PBE+D3(BJ) predicts that beta-germanium nitride(0001) (7.8 Å thick film) has an ionization energy of 6.01 eV.
HSE06 gives a sheet of ScBiSb2Se3Te3 [Pm] (1 layer) (remark: doubtful) an ionization energy of 5.80 eV.
HSE06@PBE gives a two-dimensional crystal of 1T-hafnium disulfide (3 layers thick) an ionization energy of 6.91 eV.
HSE06 predicts that P$_\text{C}$ in a sheet of carbon (1 out of 32) has an ionization energy of 4.95 eV.
PBE0@PBE predicts that the (11-20) surface of CdZnS2 [R3m] (8.0 Å film) has an ionization energy of 7.17 eV.
HSE06 predicts that the (11-20) surface of Pb3CdS4 [R-3m] (4.1 Å film) has an ionization energy of 5.53 eV.
HSEsol gives the (010) surface of Pb5S3Se2 [Immm] (12.2 Å film) an ionization energy of 4.93 eV.
GGA-PBE predicts that LaSi$_2$TaO$_8$(100) [#119] (10.4 Å thick film) has an ionization energy of 6.92 eV.